Simulation summary

r2SCAN+rVV10 run on glassy Y2Si2O7, one Ne atom, at one cell's bottleneck, in a ring of 2 Y, 2 Si and 4 O atoms, centred 1.51 Å from the nearest atom of the undisturbed glass, closest contact Ne to O 2.22 Å (remark: a learned potential made the glass; bonds of the glass change) finished: length of the diffusive jump over the energy barrier = 5.6 Å, maximum net displacement of a glass atom in the jump over the barrier = 0.3 Å, barrier height of that single hop above the higher of its two minima, at coarser numerical settings = 1.50 eV, hopping barrier for that one jump from its deeper minimum, using coarser settings = 1.77 eV
r2SCAN+rVV10 run on glassy Sc2O3, one Ne atom, at one cell's bottleneck, in a ring of 4 Sc and 4 O atoms, centred 1.92 Å from the nearest atom of the undisturbed glass, closest contact Ne to O 2.16 Å (remark: a learned potential made the glass) finished: length of the diffusive jump over the energy barrier = 3.8 Å, maximum net displacement of a glass atom in the jump over the barrier = 0.5 Å, barrier height of that single hop above the higher of its two minima, at coarser numerical settings = 0.89 eV, hopping barrier for that one jump from its deeper minimum, using coarser settings = 1.27 eV
r2SCAN+rVV10 run on amorphous La2Si2O7, one Ne atom, at one cell's bottleneck, in a ring of 4 La and 4 O atoms, centred 1.61 Å from the nearest atom of the undisturbed glass, closest contact Ne to O 2.23 Å (remark: a learned potential made the glass; bonds of the glass change) finished: length of the diffusive jump over the energy barrier = 5.0 Å, maximum net displacement of a glass atom in the jump over the barrier = 0.3 Å, barrier height of that single hop above the higher of its two minima, at coarser numerical settings = 0.98 eV, hopping barrier for that one jump from its deeper minimum, using coarser settings = 1.06 eV
r2SCAN+rVV10 run on glassy Al3O3N, one N2 molecule, at one cell's bottleneck, in a ring of 5 Al, 1 N and 4 O atoms, centred 0.92 Å from the nearest atom of the undisturbed glass, closest contact N to O 2.19 Å (remark: a learned potential made the glass; bonds of the glass change; for the intact gas, which may also react with the glass; the gas is partly an ion, which semilocal DFT favours; one of the path's saddles is unconfirmed, so the barrier may be too low) finished: length of the diffusive jump over the energy barrier = 1.2 Å, maximum net displacement of a glass atom in the jump over the barrier = 0.3 Å, barrier height of that single hop above the higher of its two minima, at coarser numerical settings = 0.02 eV, hopping barrier for that one jump from its deeper minimum, using coarser settings = 0.34 eV
r2SCAN+rVV10 run on glassy ZnSnO3, one Ne atom, at the bottleneck of one simulation cell, centered 1.04 Å from the nearest atom of the unperturbed glass, shortest guest–host contact Ne···Zn 2.11 Å (remark: a learned potential made the glass; bonds of the glass change; the gas only turns or shifts at the saddle) finished: length of the diffusive jump over the energy barrier = 0.7 Å, maximum net displacement of a glass atom in the jump over the barrier = 1.1 Å
r2SCAN+rVV10 run on glassy Hf2Si2O5N2, one H2 molecule, at one cell's bottleneck, in a ring of 3 Hf, 2 Si, 1 N and 4 O atoms, centred 1.57 Å from the nearest atom of the undisturbed glass, closest contact H to O 1.69 Å (remark: a learned potential made the glass; bonds of the glass change) finished: length of the diffusive jump over the energy barrier = 3.9 Å, maximum net displacement of a glass atom in the jump over the barrier = 0.4 Å, barrier height of that single hop above the higher of its two minima, at coarser numerical settings = 0.54 eV, hopping barrier for that one jump from its deeper minimum, using coarser settings = 1.85 eV
r2SCAN+rVV10 run on glassy MgAl2O4, one triplet O2 molecule, at one cell's bottleneck, in a ring of 3 Al, 2 Mg and 5 O atoms, centred 1.61 Å from the nearest atom of the undisturbed glass, closest contact O to O 2.21 Å (remark: a learned potential made the glass; bonds of the glass change; the search can miss sites where the gas takes an electron or reacts; for the intact gas, which may also react with the glass; the gas is partly an ion, which semilocal DFT favours; a lower path may be missing) finished: length of the diffusive jump over the energy barrier = 3.2 Å, maximum net displacement of a glass atom in the jump over the barrier = 1.1 Å, barrier height of that single hop above the higher of its two minima, at coarser numerical settings = 0.18 eV, hopping barrier for that one jump from its deeper minimum, using coarser settings = 1.70 eV
r2SCAN+rVV10 run on glassy ZrSiO4, one Ne atom, at one cell's bottleneck, in a ring of 5 Zr, 4 Si and 9 O atoms, centred 2.06 Å from the nearest atom of the undisturbed glass, closest contact Ne to O 2.34 Å (remark: a learned potential made the glass) finished: length of the diffusive jump over the energy barrier = 5.2 Å, maximum net displacement of a glass atom in the jump over the barrier = 0.1 Å, barrier height of that single hop above the higher of its two minima, at coarser numerical settings = 0.76 eV, hopping barrier for that one jump from its deeper minimum, using coarser settings = 0.79 eV
r2SCAN+rVV10 run on glassy MgSiO3, one triplet O2 molecule, at one cell's bottleneck, in a ring of 1 Mg, 4 Si and 5 O atoms, centred 1.8 Å from the nearest atom of the undisturbed glass, closest contact O to Mg 2.14 Å (remark: a learned potential made the glass; the search can miss sites where the gas takes an electron or reacts; a lower path may be missing) finished: length of the diffusive jump over the energy barrier = 6.3 Å, maximum net displacement of a glass atom in the jump over the barrier = 0.4 Å, barrier height of that single hop above the higher of its two minima, at coarser numerical settings = 2.65 eV, hopping barrier for that one jump from its deeper minimum, using coarser settings = 2.84 eV